First-principles data

Crystal  Symmetry  System  Functional  Remark  Result
Ga4PtCs6S10  No. 71  -  DFT (r2SCAN)  -  formation energy -1.20 eV/atom
Zn11Ni9Al2O24H2  No. 12  -  hybrid DFT (HSE06)  the magnetic order is undecided  largest atomic moment 1.70 μB; magnetisation 0.16 T; lead of parallel spins over the best other order -4 meV per magnetic atom
Sc2TeI4  No. 229  H_i  the study of a defect (r2SCAN+rVV10, against HSE06's band edges)  -  defect's formation energy in mid-gap, under the growth that favours it 1.41 eV
InBrF2  P3221  -  r2SCAN+rVV10  -  formation energy -2.13 eV/atom
ScRhTe  F-43m  interstitial H  r2SCAN, against HSE06's band edges  -  defect's donor level, below the conduction-band bottom 0.72 eV; defect's acceptor level, above the valence-band top 0.27 eV; defect's deepest level, from the nearer band edge 0.27 eV; formation energy of interstitial H⁺ at the valence-band top, from H2 gas 1.72 eV
Al4PtRu2  No. 139  (001) face  DFT (r2SCAN)  -  work function 2.95 eV
BaTa2O6  P63/mcm  -  DFT (r2SCAN)  -  bulk modulus 97 GPa
Li2Pt6Ru3IrO12  P312  -  DFT (r2SCAN)  -  formation energy -0.95 eV/atom